Simulation summary

formula & symmetry & functional & shear modulus G [GPa] & Young's modulus of elasticity [GPa] \\
\hline
rhombohedral Mg-Cu-Zn compound Mg$_2$Cu$_3$Zn & R$\bar{3}$m & DFT (r2SCAN) & 44 & 116 \\